Q: What does r²SCAN, of the electrons alone, at long wavelengths give for GeCl₂ (space group Pnma)?
A: The refractive index is 1.972 and the Δn is 0.324.